DFT results

Within rev-vdW-DF2, Al(N(CH3)2)(dmap) adsorbed on Al/Ni-terminated NiAl(110) (dmap: 1-dimethylamino-2-propoxide) is found to have a shortest bond from adsorbate Al to surface Ni of 2.27 Å, a shortest bond from adsorbate Al to surface Al of 2.83 Å, a shortest bond from adsorbate O to surface Al of 1.99 Å, a shortest bond from adsorbate N to surface Al of 2.19 Å, a longest C-C bond length within the adsorbate of 1.53 Å and a Al-O bond length within the adsorbate of 1.85 Å.
gaseous La(vinyl)Cl2 (name: dichloro(vinyl)lanthanum) was studied in r2SCAN-D4//ωB97X-D3(BJ) (remark: not checked against measurements), where its vertical ionization energy equals 9.10 eV, its adiabatic ionization energy (the cation is rearranged) equals 8.04 eV, its vertical electron affinity equals 0.99 eV, its adiabatic electron affinity equals 1.13 eV and its anion vertical detachment energy equals 1.27 eV.
A C atom occupying an O lattice site neighboring an O-site vacancy (C_O–V_O) in monoclinic gallium sesquioxide (charge +2, on the O site with 4 Ga at 1.87 to 2.08 Å and the O site with 3 Ga at 1.84 to 1.94 Å) was studied in DFT (r2SCAN), where its Bader charge of O (one atom 3.5 Å from the defect's centre) equals -1.29 e, its Bader charge of Ga (one atom 3.8 Å from the defect's centre) equals 1.97 e, its Bader charge of O (one atom 4.0 Å from the defect's centre) equals -1.28 e and its Bader charge of O (one atom 4.1 Å from the defect's centre) equals -1.29 e.
(cyclopentadienyl)tris(dimethylamido)hafnium adsorbed on a full inhibitor layer of 2,2,6,6-tetramethyl-3,5-heptanedione (enol) (bound by Hthd + OH* → C11H19O2* + H2O; 1.4 per nm²), less one molecule per cell, on amorphous SiO₂ with 4.1 OH per 100 Å² of surface (1.45 nm² cell) was studied in r2SCAN+rVV10 (remark: one patch of a glass that a learned potential made; the slab has a lower form), where its shortest distance from the molecule's H to the surface's O equals 2.25 Å, its height of the precursor's Hf above the undisturbed layer's top heavy atom equals -0.2 Å and its net Bader charge of the adsorbed molecule equals 0.02 e.
Within r2SCAN ΔSCF on r2SCAN+rVV10 geometries, a Cl atom (bonded to Si, and to Ir of the surface) of intact adsorbed SiCl4 on Ir(111), with a quarter layer of O in fcc hollows (2×2) (coverage 0.98 per nm²) (remark: not checked against measurements; at best metastable, as a reacted form is lower) is found to have a core-level Cl 2p3/2 binding-energy shift (relative to Cl bonded to Si in gaseous SiCl4, after adding the adsorbate-free surface's work function) of -1.21 eV, an initial-state part of the Cl 2p3/2 shift (relative to Cl bonded to Si in gaseous SiCl4, after adding the adsorbate-free surface's work function) of 1.17 eV and a final-state (screening) part of the Cl 2p3/2 shift (relative to Cl bonded to Si in gaseous SiCl4, after adding the adsorbate-free surface's work function) of -2.38 eV.
the gas-phase dissociative electron attachment e⁻ + TeMe(vinyl) → TeMe⁻ + C2H3 was studied in CCSD(T)//ωB97X-D3(BJ) (remark: not checked against measurements), where its thermochemical threshold energy at 0 K equals 0.95 eV.
A Sb atom occupying a P lattice site (Sb_P) in zinc-blende aluminum monophosphide (F-43m) (neutral, 1e20 defects/cm³) was studied in HSE06 (partly with r2SCAN force constants) + T-matrix and Boltzmann transport (remark: the same calculation in r2SCAN missed its lab check), where its lattice thermal conductivity at 300 K (free paths limited by boundaries to 20 nm) equals 10.9 W/(m K), its lattice thermal conductivity at 300 K (free paths limited by boundaries to 100 nm) equals 21.1 W/(m K) and its lattice thermal conductivity at 300 K (free paths limited by boundaries to 1000 nm) equals 32.2 W/(m K).
An O atom (bonded to 3 In and 1 Ga at 1.89 to 2.32 Å) in amorphous In-Ga-Zn-O (In:Ga:Zn = 2:2:1) (defect-free, quenched sample 7) was studied in DFT (r2SCAN) (remark: such values missed their lab check; a learned potential made the glass), where its quadrupole coupling C_Q of ¹⁷O equals -2.90 MHz and its field-gradient asymmetry η equals 0.89.
Si nitride Si-N bond cleavage by HF₂⁻ (Si(NH₂)F₂-N(SiH₃)₂ cluster, aqueous phase) (3 further explicit waters, etchant at 1 mol/L, associative path) was studied in LC-ωPBE-D3(BJ)/SMD//B3LYP-D4 (remark: this method missed its lab check), where its Gibbs energy of the reactant complex relative to the separated reactants (25 °C) equals 31.7 kJ/mol, its Gibbs energy of the first transition state relative to the separated reactants (Si-F forms, 25 °C) equals 38.1 kJ/mol, its Gibbs energy of the first intermediate relative to the separated reactants (adduct, 25 °C) equals 3.1 kJ/mol, its Gibbs energy of the second transition state relative to the separated reactants (2 H transfers, 25 °C) equals 10.8 kJ/mol, its Gibbs energy of the second intermediate relative to the separated reactants (adduct, 25 °C) equals -30.4 kJ/mol and its Gibbs energy of the third transition state relative to the separated reactants (Si-O forms, 25 °C) equals -3.8 kJ/mol.
the conversion of [Zr(OH)₄(H₂O)₂] to [Zr(C₆H₅O₇)(OH)(H₂O)₄] in water with uptake of C₆H₈O₇ and release of H₂O (ligand, in any protonation state: citrate) was studied in r2SCAN-D4/SMD//B3LYP-D4 with no outer waters (remark: not checked against measurements, and ωB97M-V/SMD's mean absolute error on binding constants is 8.1 log units), where its log10 of the equilibrium constant at 25 °C equals 11.8.
Within ωB97M-V//ωB97X-D3(BJ), gaseous Zr(NH2)2(NMe2)2 (name: diamidobis(dimethylamido)zirconium) is found to have a change in the cation's energy on relaxing from the neutral's geometry of -0.84 eV.
gaseous NbO(OMe)3 (name: trimethoxooxoniobium) was studied in ωB97M-V without VV10//ωB97X-D3(BJ), where its dipole moment equals 0.56 D.
the reaction CO2* → CO* + O* on Rh(111) precovered with 9.9 O per nm² (1.01 nm² cell) was studied in RPBE//rev-vdW-DF2 (remark: not checked against measurements; the layer rearranges into a higher form than its reference, and a lower one may exist; the search may have missed a lower arrangement of the layer), where its reaction energy (each species adsorbed separately) equals 1.97 eV.
C on N's site at the I1 stacking fault on (0001) in indium mononitride (P6₃mc) (charge -1) was studied in DFT (r2SCAN), where its Bader charge of C (on the site nearest the fault plane) equals -1.50 e, its distance from C to its nearest atom (on the site nearest the fault plane) equals 2.15 Å, its Bader charge of C (far from the fault) equals -1.51 e and its distance from C to its nearest atom (far from the fault) equals 2.148 Å.
The reaction O-H* + HfCp(NMe2)3 → O-Hf(C5H5)(NMe2)2* + HNMe2 (HfCp(NMe2)3 = (cyclopentadienyl)tris(dimethylamido)hafnium) at a full inhibitor layer of methanethiol (bound by MeSH + OH* → CH3S* + H2O; 3.3 per nm²), less one molecule per cell, on amorphous HfO2 with 6.7 OH per nm² (1.19 nm² cell, gas at 10 Pa) was studied in transition-state theory on rev-vdW-DF2//r2SCAN+rVV10 (remark: not checked against measurements; one patch of a glass that a learned potential made; with estimated vibrations), where its Arrhenius activation energy of the reaction from the adsorbed state (250 °C) equals 0.48 eV, its log10 of the rate constant of the reaction from the adsorbed state in s⁻¹ (250 °C) equals 5.8 and its log10 of the reaction probability per collision (250 °C) equals -4.4.
Within ωB97X-D3(BJ), gaseous SiCl2(OiPr)⁻ (singlet, anion of: dichloro(isopropoxo)silicon) is found to have a Hirshfeld charge on the Si atom of 0.01 e, a Hirshfeld charge on each Cl atom of -0.33 e and a Hirshfeld charge on the isopropoxo ligand of -0.34 e.
ZnMe2 adsorbed on bare Co(0001) (coverage 1.19 per nm², intact) was studied in r2SCAN+rVV10 (remark: this method missed its lab check; at best metastable, as a reacted form is lower in r2SCAN+rVV10), where its adsorption energy (negative if bound) equals -1.07 eV.
Within RPBE ΔSCF on r2SCAN+rVV10 geometries, an F atom (bonded to 2 W of the surface) of reacted MoF6 (split into F4Mo (on W) and 2 × F (on W)) on bare (110)-oriented tungsten surface (coverage 0.88 per nm²) (remark: its lab check passed, but had no case like this; other products may be lower) is found to have a core-level F 1s binding energy (from the Fermi level, calibrated to one measured line) of 684.37 eV.
Within DFT-PBEsol, tetragonal ZrO₂:Si (P42/nmc, Si at 6.25% of cations) (clamped to the polar phase's (001) plane at +1% biaxial strain, in its own lowest orientation, one quasi-random Zr30Si2O64 cell) (remark: the same calculation in r2SCAN+rVV10 missed its lab check; the tetragonal cell is distorted, and is tetragonal only on average) is found to have a mean static permittivity (at fixed strain) of 31.0, a static permittivity normal to the film (at fixed strain, with its fourfold axis in the film's plane) of 37.8, a lowest principal static permittivity (at fixed strain) of 20.5, a middle principal static permittivity (at fixed strain) of 30.7 and a highest principal static permittivity (at fixed strain) of 41.7.
Within optB88-vdW//rev-vdW-DF2, NH₂NH* dissociation to NH₂N* + H* at the (111) surface of molybdenum (remark: not checked against measurements) is found to have a reaction energy (each species adsorbed separately) of -0.27 eV.
the reaction Ti(CH₃)₂Cl₂* + H* → Ti(CH₃)Cl₂* + CH₄* on Al-terminated γ-TiAl(110) was studied in r2SCAN+rVV10//rev-vdW-DF2 (remark: the same calculation in rev-vdW-DF2 missed its lab check; the slab's lower magnetic state isn't used), where its activation barrier from the separately adsorbed reactants equals 1.57 eV.
CH3C(CH2)O adsorbed on N/Ti-terminated TiN(100) was studied in optB88-vdW//rev-vdW-DF2 (remark: the same calculation in rev-vdW-DF2 missed its lab check), where its formation energy (against CH4(g), H2O(g) and H2(g)) equals 1.51 eV.
Within rev-vdW-DF2, splitting of CCCC* into CCC* and C* on Al-terminated θ-CuAl₂(001) (remark: a much lower path may exist) is found to have a C-C distance in the transition state (breaking bond) of 2.03 Å, a magnitude of the transition state's imaginary frequency (rigid slab) of 178 cm-1, a net Bader charge on the adsorbate in the transition state of -4.56 e and a zero-point correction to the forward barrier of -0.05 eV.
Within scalar-relativistic Hartree-Fock, an isolated pair of neutral Kr and Hf atoms (lowest electronic state found, spin-unrestricted) (remark: unlike r2SCAN's) is found to have a net number of unpaired spins (0.4 Å apart) of 2, a net number of unpaired spins (0.5 Å apart) of 2, a net number of unpaired spins (1.2 Å apart) of 4, a net number of unpaired spins (1.3 Å apart) of 2, a net number of unpaired spins (1.4 Å apart) of 2 and a net number of unpaired spins (1.5 Å apart) of 2.
An O atom (bonded to 2 In, 1 Ga and 1 Zn; to 2 In and 1 Ga without the defect; 3.56 Å from the defect) at interstitial H (charge -1; as a hydroxyl; nearest metals Ga at 2.4 Å, Zn at 2.6 Å, Ga at 2.6 Å, In at 2.7 Å and In at 2.9 Å) in a-InGaZnO₄ (cooling rate 3 K/ps) was studied in LAK on r2SCAN geometries (remark: such values missed their lab check; a learned potential made the glass; metals trap two of the electrons, and in HSE06 such forms are almost never as stable as charge +1; includes a lasting rearrangement of the glass), where its quadrupole coupling C_Q of ¹⁷O equals -1.82 MHz.
the Σ29 (423)[11-2] symmetric tilt grain boundary in CsCl-type RuAl was studied in RPBE (remark: not checked against measurements), where its work of separation equals 3.45 J/m².
Within DFT (r2SCAN), an O atom (bonded to 3 In; 3.99 Å from the defect) at interstitial H (charge -1; as a hydroxyl; nearest metals In at 2.3 Å, Zn at 2.3 Å, In at 2.4 Å, In at 2.5 Å and In at 2.9 Å) in amorphous oxide of In and Zn in the atomic ratio 2:1 (remark: not checked against measurements; a learned potential made the glass; it may ionize in a larger cell; metals trap two of the electrons, and in HSE06 such forms are almost never as stable as charge +1; includes a lasting rearrangement of the glass; without the cell's charged background, about 0.2 eV higher per unit of positive charge; with the core hole its sign may differ) is found to have an initial-state O 1s binding-energy shift (relative to its element's mean in the defect-free film) of -0.17 eV and an initial-state O 1s binding-energy shift (relative to the same atom without the defect) of 0.02 eV.
Within DFT (r2SCAN), F on O's site next to a vacancy of N in Si2N2O (Cmc21) (charge -2) (remark: such values missed their lab check) is found to have an initial-state N 1s binding-energy shift from the perfect crystal (one atom 4.0 Å from the defect's centre) of -1.03 eV, an initial-state O 1s binding-energy shift from the perfect crystal (one atom 4.3 Å from the defect's centre) of -1.06 eV, an initial-state N 1s binding-energy shift from the perfect crystal (one atom 4.5 Å from the defect's centre) of -1.84 eV and an initial-state O 1s binding-energy shift from the perfect crystal (one atom 4.5 Å from the defect's centre) of -1.10 eV.
Within r2SCAN ΔSCF on HSE06 geometries, the mean line of the regular O atoms inside the amorphous SiO2 on the channel's upper face in a stack of Hf₀.₅Zr₀.₅O₂/SiO₂ gate stack on Si(001) (remark: one small model of the interface) is found to have a core-level O 1s binding energy (from the valence band maximum of Si, calibrated to one measured line) of 532.29 eV.
Within HSE06-D3(BJ)//r2SCAN+rVV10, the reaction Co* + 2 Cl* + 2 NMe3(g) → Co vacancy + CoCl2(NMe3)2(g) at a top Co atom (originally bonded to 5 Cl) on CoCl2(10-14) (1.49 nm² cell) (remark: not checked against measurements) is found to have an overall reaction energy per atom removed of 0.41 eV.
An O atom (bonded to 1 In and 3 Zn; 2.83 Å from the defect) at an O vacancy holding one H (charge +1; as H on metal; the missing O was bonded to 2 In and 2 Zn; nearest metals Zn at 2.0 Å, Zn at 2.1 Å, In at 2.1 Å, In at 2.4 Å and Zn at 3.4 Å) in amorphous oxide of In and Zn in the atomic ratio 1:2 was studied in DFT (r2SCAN) (remark: not checked against measurements; a learned potential made the glass; without the cell's charged background, about 0.2 eV higher per unit of positive charge; with the core hole its sign may differ), where its initial-state O 1s binding-energy shift (relative to its element's mean in the defect-free film) equals 0.49 eV and its initial-state O 1s binding-energy shift (relative to the same atom without the defect) equals 0.07 eV.
gaseous SiH(SMe) (name: hydrido(methanethiolato)silicon) was studied in ωB97M-V//ωB97X-D3(BJ) (remark: not checked against measurements), where its adiabatic electron affinity equals 0.61 eV.